Computed values

Compound & Symmetry & System & Functional & Remark & Result \\
\hline
A-type Y2O3 & P-3m1 & Rh substituting for Y, 1 in 12 & BEEF-vdW & - & substitutional energy 8.30 eV \\
Al2CO & P-4m2 & neutral C vacancy, 32-atom cell, from the pure elements & DFT-HSE06 & doubtful: it includes the strain energy of another functional's geometry & energy of formation 2.78 eV \\